| crystal | theory | remark | result |
|---|---|---|---|
| F-43m CdS(111)A on P-421m AgYTe2(101) | r²SCAN+rVV10 | - | interfacial work of separation 0.86 J/m2; shortest interatomic distance across the interface 2.52 Å; interface dipole potential step ΔV -0.34 eV |
| film of cubic BaMoO3(100) on tetragonal Ba2HfS4(001) | r²SCAN+rVV10 with HSE06 band edges | this method failed a lab check: a barrier's change between two metals on one substrate | n-type barrier height -0.13 eV; p-type barrier height 1.75 eV |
| CsCl-type YbPd(110) on a cubic LiZn(110) substrate | r²SCAN+rVV10 | - | interfacial work of separation 1.93 J/m2; shortest interatomic distance across the interface 2.61 Å; contact potential difference -0.54 eV |
| AlB2-type ThNi2(10-11) on an orthorhombic RuAs2(010) substrate | r²SCAN+rVV10 | - | shortest interatomic distance across the interface 2.28 Å; interface dipole potential step ΔV -1.63 eV |